{"compound": "Ti2CoPd3Ge3", "space_group": "Amm2", "method": "hybrid DFT (HSE06)", "N(E) within ~0.2 eV of E_F [states/eV per atom]": 0.351, "spin polarisation near the Fermi level [%]": -4.27, "largest single-site spin moment (m_max) [μB]": 2.243}
{"compound": "GeSn6C", "space_group": "Amm2", "method": "DFT (LDA)", "N(E) within ~0.2 eV of E_F [states/eV per atom]": 0.300}
{"compound": "MnFe3Al2", "space_group": "Cmmm", "method": "DFT (PBEsol)", "N(E) within ~0.2 eV of E_F [states/eV per atom]": 1.096, "spin polarisation near the Fermi level [%]": 43.32, "largest single-site spin moment (m_max) [μB]": 1.697}
{"compound": "Pd3Co4Ru", "space_group": "Cm", "method": "hybrid DFT (HSE06)", "N(E) within ~0.2 eV of E_F [states/eV per atom]": 0.324, "spin polarisation near the Fermi level [%]": -34.26, "largest single-site spin moment (m_max) [μB]": 2.337}
{"compound": "MoSiC2", "space_group": "P-4m2", "system": "pressurized to 7.5 GPa", "method": "TPSS", "N(E) within ~0.2 eV of E_F [states/eV per atom]": 0.706, "⟨v_F⟩ [10⁵ m/s]": 3.786}
{"compound": "Ti4Mo", "space_group": "R-3m", "method": "DFT (PBEsol)", "N(E) within ~0.2 eV of E_F [states/eV per atom]": 1.168, "Hill shear modulus [GPa]": 43.49, "E_Hill [GPa]": 117.9, "single-crystal elastic constant C11 [GPa]": 198.4, "single-crystal elastic constant C12 [GPa]": 103.6, "single-crystal elastic constant C13 [GPa]": 99.22}
{"compound": "AlNi7", "space_group": "P2/m", "method": "DFT (PBEsol)", "N(E) within ~0.2 eV of E_F [states/eV per atom]": 1.476, "spin polarisation near the Fermi level [%]": -60.92, "largest single-site spin moment (m_max) [μB]": 0.535}
{"compound": "Si4CSn3", "space_group": "Pmm2", "method": "AM05", "N(E) within ~0.2 eV of E_F [states/eV per atom]": 0.158}
{"compound": "HfZrCo2Zn2", "space_group": "Amm2", "system": "shear strain of +4.5% between the [010] and [100] directions", "method": "DFT (r2SCAN)", "N(E) within ~0.2 eV of E_F [states/eV per atom]": 0.524, "elastic strain energy [meV per atom]": 10.52, "tangential stress [GPa]": 5.033}
{"compound": "NbO", "space_group": "Pm-3m", "system": "uniaxial strain ∥ [111]: -0.75%", "method": "SCAN", "N(E) within ~0.2 eV of E_F [states/eV per atom]": 0.329}
{"compound": "Ti3Cu5", "space_group": "P4/mmm", "method": "DFT (PBEsol)", "N(E) within ~0.2 eV of E_F [states/eV per atom]": 0.688, "spin polarisation near the Fermi level [%]": -6.27, "largest single-site spin moment (m_max) [μB]": 0.261}
{"compound": "In2Al3N4P", "space_group": "I-4m2", "system": "at the lattice parameters of Ga2Al3N4P", "method": "DFT (LDA)", "N(E) within ~0.2 eV of E_F [states/eV per atom]": 0.053}
{"compound": "La5Cu4Al", "space_group": "P4/mmm", "method": "DFT (LDA)", "remark": "doubtful", "N(E) within ~0.2 eV of E_F [states/eV per atom]": 0.936}
{"compound": "CoCuAl2", "space_group": "I4/mmm", "system": "uniaxial strain ∥ [110]: -1%", "method": "DFT (r2SCAN)", "N(E) within ~0.2 eV of E_F [states/eV per atom]": 0.465, "elastic strain energy [meV per atom]": 0.589, "uniaxial stress (+ tensile, − compressive) [GPa]": -1.396}
{"compound": "Y2Os2CGe2", "space_group": "C2/m", "system": "at the lattice parameters of Y2Fe2CGe2", "method": "BEEF-vdW", "N(E) within ~0.2 eV of E_F [states/eV per atom]": 0.458}
{"compound": "Lu2TeS", "space_group": "P6_3/mmc", "method": "DFT (PBEsol)", "N(E) within ~0.2 eV of E_F [states/eV per atom]": 0.225, "Hill shear modulus [GPa]": 50.15, "E_Hill [GPa]": 127.0, "ΔE (vs. R-3m phase) [meV per atom]": -55.41, "Poisson's ratio (Voigt–Reuss–Hill average)": 0.266, "aggregate compressional wave velocity V_P [km s⁻¹]": 4.049}